Calculated properties

Formula  Case  Theory  Remark  Adsorption energy E_ads of the reactant (negative = exothermic) [eV]  ΔE_rxn (separated reactants → product) [eV]
otherwise H-covered Si(001)-2×1  reaction AlCl3(g) → AlCl2* + Cl* (dissociative adsorption) at the two atoms of one dimer (bare Si and bare Si), 2.36 nm² cell  r²SCAN+rVV10  not checked against measurements  -2.32  -2.14